DFT results

* tetragonal Cu₂RuHf₃ (P4/mmm), neutral Hf vacancy defect (next to 8 Cu), supercell size: 24 atoms: r²SCAN DOS within ~0.4 eV of E_F 0.702 states/eV per atom
* tetragonal Pd₅LaCaP₂ (P4/mmm), Zr-on-La substitution, site fraction 1/4: r²SCAN substitution energy E_sub 1.91 eV